| Compound | Symmetry | Theory | Result | experiment |
|---|---|---|---|---|
| BeBi2Cs4 | R-3m, #166 | hybrid DFT (HSE06) | calculated least direct gap 1.43 eV; calculated band gap with spin-orbit coupling 0.95 eV; calculated least direct gap with spin-orbit coupling 0.95 eV | - |
| In3HfF7 | Cm | hybrid DFT (HSE06) | calculated least direct gap 3.61 eV; calculated band gap with spin-orbit coupling 3.12 eV; calculated least direct gap with spin-orbit coupling 3.59 eV | - |
| NiO11P4 | P2_1/c, #14 | hybrid DFT (HSE06) | calculated least direct gap 6.03 eV | - |
| Bi2S3 | C2/m | hybrid DFT (HSE06) | calculated least direct gap 1.84 eV; calculated band gap with spin-orbit coupling 1.22 eV; calculated least direct gap with spin-orbit coupling 1.28 eV | Bi2S3 (Pnma): smallest direct gap = 1.7 eV (electrodeposited film); Bi2S3 (phase not stated): band gap = 1.3 eV (direct, approximate) |
| BeF12Sb2 | P1, #1 | hybrid DFT (HSE06) | calculated least direct gap 7.05 eV; calculated band gap with spin-orbit coupling 6.99 eV; calculated least direct gap with spin-orbit coupling 7.05 eV | - |
| C12H16N2O3 | P-1 | r2SCAN+rVV10 | calculated least direct gap 4.68 eV | - |
| As2Mn3O8 | P2_1/c, #14 | r2SCAN+U | calculated least direct gap 2.46 eV | - |
| ordered Mg0.5Zn0.5S | P-4m2, #115 | GW (G₀W₀@r2SCAN) | calculated least direct gap 4.49 eV; quasiparticle weight at valence top 0.78; quasiparticle weight at conduction bottom 0.82; calculated band gap with spin-orbit coupling 4.46 eV; calculated least direct gap with spin-orbit coupling 4.46 eV | - |
| Cl6MgV2 | C2/m, #12 | hybrid DFT (HSE06) | calculated least direct gap 4.36 eV | - |
| AsBa2Li2Sb | P-6m2, #187 | hybrid DFT (HSE06) | calculated least direct gap 1.42 eV; calculated band gap with spin-orbit coupling 1.16 eV; calculated least direct gap with spin-orbit coupling 1.24 eV | - |
| Bi6Zn2Ru8O27 | C2 | hybrid DFT (HSE06) | calculated least direct gap 1.10 eV | - |
| C19H13Cl2NO2S | P-1, #2 | hybrid DFT (HSE06) | calculated least direct gap 3.94 eV; calculated band gap with spin-orbit coupling 3.90 eV | - |
| Ba5Bi2Sn | Pnma, #62 | hybrid DFT (HSE06) | calculated least direct gap 0.79 eV; calculated band gap with spin-orbit coupling 0.49 eV; calculated least direct gap with spin-orbit coupling 0.49 eV | - |
| Na3Tl3CaCl8 | R-3m | hybrid DFT (HSE06) | calculated least direct gap 4.29 eV; calculated band gap with spin-orbit coupling 3.68 eV; calculated least direct gap with spin-orbit coupling 4.10 eV | - |
| BaY2O4 | Pnma | GW (G₀W₀@r2SCAN) | calculated least direct gap 5.48 eV; quasiparticle weight at valence top 0.77; quasiparticle weight at conduction bottom 0.84; calculated band gap with spin-orbit coupling 5.48 eV; calculated least direct gap with spin-orbit coupling 5.48 eV | - |
| Br3ClI3Nb3Se | P3m1, #156 | hybrid DFT (HSE06) | calculated least direct gap 1.49 eV; calculated band gap with spin-orbit coupling 1.36 eV; calculated least direct gap with spin-orbit coupling 1.36 eV | - |